DFT results

When In replacing Si (In$_{Si}$) in CsCl-type cobalt monosilicide (site fraction 1/16) is calculated with DFT-LDA, the near-Fermi-level density of states (DOS, window half-width ≈ 0.4 eV) is 0.575 states/eV per atom, the M$_{tot}$ per cell is 0.000 μ_B and the highest spin moment of any atom is 0.000 μ_B. When HfZrW$_2$C$_4$ (hafnium zirconium tungsten carbide) (C2/m) is calculated with r2SCAN+SOC, the near-Fermi-level density of states (DOS, window half-width ≈ 0.4 eV) is 0.277 states/eV per atom. When the Nb-W compound NbW$_7$ (R$\bar{3}$m) is calculated with HSE, the near-Fermi-level density of states (DOS, window half-width ≈ 0.4 eV) is 0.306 states/eV per atom. We ran HSE12s on C replacing B (C$_{B}$) in LaNi$_4$B (lanthanum nickel boride) (P6/mmm) (site fraction 1/6) and found that its near-Fermi-level density of states (DOS, window half-width ≈ 0.4 eV) is 0.362 states/eV per atom. We ran r²SCAN on the Ir-Rh compound IrRh (R$\bar{3}$m) and found that its near-Fermi-level density of states (DOS, window half-width ≈ 0.4 eV) is 1.109 states/eV per atom. We ran vdW-DF2 on a neutral interstitial O atom (O$_{i}$) in Fe-Ir compound FeIr$_2$ (P2$_1$/m) (24-atom simulation cell) and found that its near-Fermi-level density of states (DOS, window half-width ≈ 0.4 eV) is 1.015 states/eV per atom, its spin polarization near the Fermi level is -1.27 %, its M$_{tot}$ per cell is 1.612 μ_B and its highest spin moment of any atom is 2.497 μ_B. When a neutral vacancy on the Ge sublattice (V$_{Ge}$) (10-fold site) in Ti$_2$SiGe$_3$ (C222) (36-atom simulation cell) is calculated with TM, the near-Fermi-level density of states (DOS, window half-width ≈ 0.4 eV) is 0.474 states/eV per atom. When a neutral Bi antisite on the Te site (Bi$_{Te}$) (site 1 of 2) in Y$_6$Ge$_2$BiTe$_3$ (C2/m) (36-atom simulation cell) is calculated with HSE, the near-Fermi-level density of states (DOS, window half-width ≈ 0.4 eV) is 0.162 states/eV per atom. We ran HISS on Nb replacing W (Nb$_{W}$) (next to 8 V and 6 W) in Ta-V-W compound TaV$_2$W$_3$ (P4/mmm) (site fraction 1/12) and found that its near-Fermi-level density of states (DOS, window half-width ≈ 0.4 eV) is 0.735 states/eV per atom. We ran GGA-PBEsol on Rh7Al (Fm-3m) and found that its near-Fermi-level density of states (DOS, window half-width ≈ 0.4 eV) is 0.987 states/eV per atom. When a neutral vacancy on the Sb sublattice (V$_{Sb}$) in Pd$_5$Au$_2$Sb (palladium gold antimonide) (C2/m) (32-atom simulation cell) is calculated with GGA-PBEsol (remark: doubtful: the average over energy may be far from the value at the Fermi level itself, and can even change the other way), the near-Fermi-level density of states (DOS, window half-width ≈ 0.4 eV) is 0.694 states/eV per atom. When SrIrIn2Ga2 (Pmma) is calculated with BEEF-vdW, the near-Fermi-level density of states (DOS, window half-width ≈ 0.4 eV) is 0.295 states/eV per atom. When a neutral vacancy on the Hf sublattice (V$_{Hf}$) (8-fold site) in Hf-Rh-In compound Hf$_3$Rh$_4$In (R$\bar{3}$m) (32-atom simulation cell) is calculated with rev-vdW-DF2, the near-Fermi-level density of states (DOS, window half-width ≈ 0.4 eV) is 0.697 states/eV per atom. When a 2D sheet of V$_3$S$_2$ (vanadium sulfide) is calculated with HSE, the near-Fermi-level density of states (DOS, window half-width ≈ 0.4 eV) is 0.544 states/eV per atom. We ran r²SCAN on a neutral vacancy on the Nb sublattice (V$_{Nb}$) (next to 6 N) in Ta$_2$Nb$_4$CN$_5$ (C2/m) (36-atom simulation cell) and found that its near-Fermi-level density of states (DOS, window half-width ≈ 0.4 eV) is 0.278 states/eV per atom. We ran rev-vdW-DF2 on Ti$_6$AlGaC (titanium aluminum gallium carbide) (F$\bar{4}$3m) and found that its near-Fermi-level density of states (DOS, window half-width ≈ 0.4 eV) is 1.079 states/eV per atom, its spin polarization near the Fermi level is -3.51 % and its highest spin moment of any atom is 0.253 μ_B. When a neutral vacancy on the Sn sublattice (V$_{Sn}$) (next to 1 Ge and 3 Sn) in Sn$_3$Ge$_3$Si$_2$ (R3m) (32-atom simulation cell) is calculated with HSE, the near-Fermi-level density of states (DOS, window half-width ≈ 0.4 eV) is 0.186 states/eV per atom. We ran DFT-LDA on Li substituting for Al in Co2AlSi2 (P-3m1) (11.1% Li) and found that its near-Fermi-level density of states (DOS, window half-width ≈ 0.4 eV) is 0.403 states/eV per atom. We ran SCAN on Sb replacing Bi (Sb$_{Bi}$) in platinum dibismuthide (PtBi$_2$) (P$\bar{3}$m1) (Sb doping level: 16.7%) and found that its near-Fermi-level density of states (DOS, window half-width ≈ 0.4 eV) is 0.530 states/eV per atom. When As replacing Ge (As$_{Ge}$) in iron digermanide (FeGe$_2$) (I4/mcm) (site fraction 1/16) is calculated with DFT-LDA, the near-Fermi-level density of states (DOS, window half-width ≈ 0.4 eV) is 0.565 states/eV per atom, the spin polarization near the Fermi level is -20.17 %, the M$_{tot}$ per cell is 11.23 μ_B and the highest spin moment of any atom is 1.643 μ_B. When La replacing Nb (La$_{Nb}$) (7-fold site) in Nb$_5$Se$_4$ (niobium selenide) (I4/m) (site fraction 1/15) is calculated with OFR2, the near-Fermi-level density of states (DOS, window half-width ≈ 0.4 eV) is 0.535 states/eV per atom. When Hf$_2$Ti$_3$Al$_2$C$_3$ (hafnium titanium aluminum carbide) (R$\bar{3}$m) is calculated with GGA-PBEsol, the near-Fermi-level density of states (DOS, window half-width ≈ 0.4 eV) is 0.336 states/eV per atom. When Sn6GeSi5 (Pm) is calculated with SCAN+rVV10, the near-Fermi-level density of states (DOS, window half-width ≈ 0.4 eV) is 0.064 states/eV per atom. We ran optB88-vdW on Mg replacing Co (Mg$_{Co}$) in cubic Laves phase NbCo$_2$ (site fraction 1/16) and found that its near-Fermi-level density of states (DOS, window half-width ≈ 0.4 eV) is 1.484 states/eV per atom. We ran HSE on the Sr-Pd-In compound SrPd$_2$In (P6$_3$/mmc) and found that its near-Fermi-level density of states (DOS, window half-width ≈ 0.4 eV) is 0.392 states/eV per atom. When Sb substituting for Ta in Ta4N5 (I4/m) (1 in 16) is calculated with HSEsol, the near-Fermi-level density of states (DOS, window half-width ≈ 0.4 eV) is 0.141 states/eV per atom. When Fe replacing Ti (Fe$_{Ti}$) in 1T-titanium disulphide (P$\bar{3}$m1) (site fraction 1/9) is calculated with rVV10 (remark: doubtful: the moment doesn't fit the electron count, so bands are partly filled on this k-mesh), the near-Fermi-level density of states (DOS, window half-width ≈ 0.4 eV) is 0.315 states/eV per atom, the spin polarization near the Fermi level is -35.06 %, the M$_{tot}$ per cell is 1.734 μ_B and the highest spin moment of any atom is 1.612 μ_B. When BaSrCaFeO6 (F-43m) is calculated with HSE, the near-Fermi-level density of states (DOS, window half-width ≈ 0.4 eV) is 0.260 states/eV per atom, the spin polarization near the Fermi level is -99.73 % and the highest spin moment of any atom is 2.629 μ_B. We ran GGA-PBEsol on the Mo-Ag-Cu-Al compound Mo$_4$AgCuAl$_{10}$ (Pmmm) and found that its near-Fermi-level density of states (DOS, window half-width ≈ 0.4 eV) is 0.226 states/eV per atom. When a neutral vacancy on the Se sublattice (V$_{Se}$) (next to 2 Sn and 1 Ta) in ZrTaSn$_2$Se$_8$ (zirconium tantalum tin selenide) (P2/m) (36-atom simulation cell) is calculated with rev-vdW-DF2, the near-Fermi-level density of states (DOS, window half-width ≈ 0.4 eV) is 0.218 states/eV per atom. We ran TM on Ni replacing Pd (Ni$_{Pd}$) in Hf-Co-Pd-In compound HfCoPdIn (F$\bar{4}$3m) (site fraction 1/8) and found that its near-Fermi-level density of states (DOS, window half-width ≈ 0.4 eV) is 0.514 states/eV per atom, its M$_{tot}$ per cell is 12.9 μ_B and its highest spin moment of any atom is 1.455 μ_B. When SrRh$_2$B$_2$ (strontium rhodium boride) (Fddd) is calculated with v2-sregTM, the near-Fermi-level density of states (DOS, window half-width ≈ 0.4 eV) is 0.239 states/eV per atom.